Calculated properties

Task: estimate the r²SCAN result for Ag1 Cu1 O4 Pd1 (Imma, no. 74) (+1% biaxial strain in the (001) plane).
Answer: longest Cu–X distance (X = first-shell neighbor) 1.916 Å and (001) out-of-plane strain -1.375 %

Q: What does r2SCAN+D3(BJ) give for ruthenium tetroxide (C2/c, no. 15) (+1.5% uniaxial strain along [100], other dimensions held)?
A: The median photon energy hν for optical transitions is 4.720 eV, the ΔE vs. the undeformed cell is 0.180 meV/atom and the applied uniaxial stress (σ > 0 for tension) is 0.490 GPa.

Q: What does r²SCAN give for Au2 V1 (C2/m, no. 12)?
A: The calculated bandgap energy is 0.00 eV.

Q: What does PBEsol give for Co2 Ga2 Ir1 Mn2 Pd1 (P-4m2, no. 115) (+2.4% biaxial strain in the (001) plane)?
A: The electronic DOS in a window of about ±0.2 eV centered on the Fermi energy is 0.421 states/eV per atom, the degree of spin polarisation around EF is 52.08 %, the maximum local spin moment is 3.223 Bohr magnetons, the ΔE vs. the undeformed cell is 9.588 meV/atom and the avg. in-plane stress (+ = tension) is 5.215 GPa.

Task: estimate the PET-MAD-S 1.6 (machine-learned potential) result for Ta5W2 (R-3m).
Answer: elastic stiffness c44 42.17 GPa, ν (Hill average) 0.362, polycrystalline longitudinal sound velocity 3.587 km/s, polycrystalline transverse sound velocity 1.667 km/s and Debye temperature from elastic constants 215.8 K

Task: estimate the HISS result for Mn4Pt2CuAg (C222) (+1% biaxial strain in the (001) plane).
Answer: electronic DOS in a window of about ±0.2 eV centered on the Fermi energy 0.277 states/eV per atom, degree of spin polarisation around EF -1.13 % and maximum local spin moment 4.431 Bohr magnetons

Task: estimate the PET-MAD-S 1.6+D3(BJ) (machine-learned potential) result for O8 Pb1 Sr1 V2 (P-3, no. 147).
Answer: volume per atom 15.1 A^3/atom

Q: What does PBEsol give for Cd3 S3 Sn2 Te2 (R3m, no. 160)?
A: The ρ is 6.385 g/cc, the mean NN distance is 2.818 Å, the a is 4.095 Å, the c lattice constant is 49.76 Å and the ⟨dNN⟩ (Cd site, 6-fold coordination) is 2.839 Å.

Task: estimate the PBEsol result for K2TaNbO6 (P4/mmm).
Answer: E_f -2.67 eV atom⁻¹

Q: What does PBEsol+SOC give for As3 Mn4 Ru8 Sb1 (Pm-3m, no. 221)?
A: The total magnetic moment per atom is 0.99 μ_B/atom.

Task: estimate the HSE06+BSE result for langasite-type Sr3Fe3Si2NbO14 (spins parallel).
Answer: EB of the lowest-lying direct exciton 1.312 eV, EX (lowest bright state) 3.697 eV and refractive index at 589 nm including excitonic effects 1.959

Q: What does optB88-vdW give for Mo1 Te8 W3 (Cc, no. 9) (remark: doubtful: it includes the strain energy of another functional's geometry)?
A: The E_f is -0.09 eV atom⁻¹.